Compound; Space group; Case; Theory; Remark; Result
gaseous CH3CH2OH; -; 10 Pa in 100 Pa of N2; unimolecular rate theory on r2SCAN-D4//PBE0-D3(BJ); the same calculation in ωB97M-V missed its lab check on main-group rates; "log10 of the total one-step unimolecular decomposition rate in s⁻¹ (100 °C) -22.3; log10 of the total one-step unimolecular decomposition rate in s⁻¹ (200 °C) -14.7; log10 of the total one-step unimolecular decomposition rate in s⁻¹ (300 °C) -9.7; log10 of the total one-step unimolecular decomposition rate in s⁻¹ (400 °C) -6.2; temperature at which the total one-step unimolecular decomposition rate reaches 0.01 s⁻¹ 575 °C"
4H-SiC; P63mc; complex of F substituting for C and P substituting for C, 4H polytype, charge +2, on the C site with 4 Si at 1.89 Å, atom: P with 4 Si at 2.16 to 2.22 Å, part of the defect; PBEsol ΔSCF on r2SCAN geometries; such values missed their lab check, which had only other elements; core-level P 2p binding-energy shift (relative to P on Si's site at charge +1) -2.38 eV
amorphous oxide of In and Ga in the atomic ratio 1:5; -; "Ga atom (neighbours O at 1.83, 1.84 and 1.93 Å; H at 1.63 Å; nearest metal In at 2.93 Å; 1.63 Å from the defect) at an O vacancy holding one H (charge 0; as H on metal; the missing O was bonded to 1 In and 2 Ga; nearest metals In at 1.9 Å, Ga at 2.0 Å, Ga at 2.3 Å, Ga at 3.2 Å and Ga at 3.6 Å)"; HSE06 on r2SCAN geometries; "not checked against measurements; a learned potential made the glass; this method's Ga and In couplings were 30 to 70% too small in two measured radicals; the isotropic part lacks core polarization; this form is never the stable one in HSE06"; "isotropic ⁶⁹Ga hyperfine coupling 470 MHz; principal ⁶⁹Ga hyperfine value (smallest in size) 443 MHz; principal ⁶⁹Ga hyperfine value (middle in size) 444 MHz; principal ⁶⁹Ga hyperfine value (largest in size) 525 MHz"
vapor-phase conversion of PtCl2(CO)2 and Zn(C2H5)2 into Pt(C2H5)Cl(CO)2 and Zn(C2H5)Cl by exchange of ligands; -; -; transition-state theory with Eckart tunneling on ωB97M-V//ωB97X-D3(BJ); not checked against measurements; "log10 of the reaction probability per collision (100 °C, high-pressure limit) -9.6; log10 of the reaction probability per collision (200 °C, high-pressure limit) -9.0; log10 of the reaction probability per collision (300 °C, high-pressure limit) -8.5; log10 of the reaction probability per collision (400 °C, high-pressure limit) -8.2"